Formula, Space group, Case, Theory, Result, lab value
Ca2Ni3CuSi2, "P3m1, No. 156", "(11-20) face, 4.0 Å thin film", HSE12s, calculated bandgap energy 0.0 eV, -
CaPd4P2, "P4_2/mnm, No. 136", "(001) face, 9.2 Å thin film", HISS, mean density of states in a window of roughly ±0.2 eV centred on EF 0.445 states/eV per atom, -
lanthanum indate, "Imma, No. 74", -, GGA-PBEsol, E_f -2.6 eV per atom, -
hexagonal delafossite YCuO2, -, -, TPSSh, calculated maximum gap around the Fermi energy 3.532 eV; calculated occupied-unoccupied gap 3.532 eV, YCuO2 (phase not stated): optical gap 3.5 eV
ordered In0.875Ga0.125As0.625Sb0.375, "Pm, No. 6", "Ge_As (site 4 of 5), 1 of 10 replaced", HSE06 hybrid DFT, substitution energy 1.3 eV, -
ZrAgAl, "Cmcm, No. 63", "(110) face, 9.1 Å thin film", HISS, mean density of states in a window of roughly ±0.2 eV centred on EF 0.513 states/eV per atom, -
Ca2Ni3As4, P4mm, "Ge substituting for As (5-fold site), 1 in 16", GGA-PBEsol, mean density of states in a window of roughly ±0.4 eV centred on EF 0.540 states/eV per atom, -
ordered La4Si0.5Ge2.5, "I-4, No. 82", -, r2SCAN meta-GGA, cell length a 9.391 angstrom; c lattice constant 9.382 angstrom, -
TaW2MoN4, "P-6m2, No. 187", "(11-20) face, 5.7 Å thin film", HSE06 hybrid DFT, calculated bandgap energy 0.0 eV, -
U2PtC2, "I4/mmm, No. 139", -, r2SCAN meta-GGA, mean density of states in a window of roughly ±0.4 eV centred on EF 1.005 states/eV per atom; spin polarization around the Fermi energy 58.68 %; maximum local spin moment 1.509 μB, -
TiPd7, "I4/mmm, No. 139", "(100) face, 9.7 Å thin film", HSE06 hybrid DFT, mean density of states in a window of roughly ±0.2 eV centred on EF 0.394 states/eV per atom, -
PdSbF6, "Fm-3m, No. 225", "Pb_Sb, 1 of 4 replaced", MACE-MPA-0 (machine-learned potential), substitution energy 0.8 eV, -